First-principles data

formula & symmetry & functional & theoretical band gap E$_{g}$ [eV] \\
\hline
InAsTe$_{3}$ & P2$_{1}$/c, #14 & HSE06 & 1.23 \\